Crystal & Symmetry & Case & Theory & Remark & Vertical emission energy for radiative capture of an electron by the defect in charge state +2 [eV] & Vertical defect-to-conduction-band transition energy, initial charge +1 [eV] \\
\hline
bixbyite In2O3 & Ia-3 & Ru on In's site, on the In site with 6 O neighbours at a mean 2.18 Å, net spin 3 μB at charge +2 and 2 μB at charge +1 & HISS & such values missed their lab check & 1.19 & 2.83 \\